Within DFT (r2SCAN), the (20-1) surface of Mg3Pd7As4 (C2/m) is found to have a surface energy of 0.8 J/m2.

the (001) Sc5PSe4 surface (#87) was studied in DFT (r2SCAN), where its adsorption energy of whole N2 in r2SCAN equals -0.45 eV.

Ag8Ga7BSe8S8 (#1) was studied in r²SCANh, where its calculated band gap with spin-orbit coupling equals 1.96 eV, its density equals 5.24 g/cm³ and its energy above competing phases equals 23 meV/atom.

Within an optimally tuned hybrid (PBE-based, with a spin-orbit correction), BaSrHfSnO6 (#216) is found to have a calculated excess of the least direct gap over the band gap, by the optimally tuned hybrid of 0.00 eV.